Simulation summary

Crystal; Space group; Case; Theory; Computed smallest direct gap [eV]
Cd8S6TeSe; Pm; on the lattice of Hg8S6TeSe; LDA; 0.557
C22H12O2; P1, No. 1; -; rVV10; 1.370
SnZrHf2S8; P1, No. 1; P = 1.5 GPa; GW (G0W0 from r2SCAN); 1.636
Sr2SiO4; I4/mmm, No. 139; -; revTPSS; 4.665